[rev-vdW-DF2] Al(C2H5)3 adsorbed on Al-terminated θ-CuAl2(001) precovered with 6.2 I per nm², 1.46 nm² cell (remark: a rough estimate, and no saddle): energy to press the molecule through the layer, relative to the gas = 0.91 eV
[r2SCAN] niobium carbide in Fm-3m, No. 225, O interstitial defect, a further low-energy defect structure, host C dislodged to an off-lattice position by O taking its site, 6 Nb and 1 C around the O atom, which lies 0.36 Å from the closest ideal C site (remark: not checked against measurements): relative energy (above r2SCAN's most stable site, which has O next to 6 Nb and 1 C, host C displaced off the lattice sites; without zero-point energy) = 0.08 eV
[PBEsol] Ag diffusion along the Σ5 (210)[001] symmetric tilt grain boundary in fcc Rh (remark: the same calculation in r2SCAN missed its lab check): energy of the substitutional Ag above the most stable state of Ag there = 0.00 eV, energy of the pair of substitutional Ag and a vacancy on Rh sites above the most stable state of Ag there = 0.98 eV, energy of the Ag interstitial or interstitialcy above the most stable state of Ag there = 1.21 eV
[r2SCAN] amorphous phase of In-Ga-Zn-O with 4:1:1 cation stoichiometry, Ga atom (neighbours O at 1.82, 1.83, 1.84 and 1.98 Å; nearest metal Ga at 3.11 Å; 2.52 Å from the defect) at interstitial H (charge +1; as a hydroxyl; nearest metals Zn at 2.4 Å, Ga at 2.5 Å, In at 2.6 Å, In at 2.8 Å and In at 2.9 Å) (remark: not checked against measurements; a learned potential made the glass; without the cell's charged background, about 0.2 eV higher per unit of positive charge; with the core hole its sign may differ): initial-state Ga 1s binding-energy shift (relative to its element's mean in the defect-free film) = 0.56 eV, initial-state Ga 1s binding-energy shift (relative to the same atom without the defect) = 0.43 eV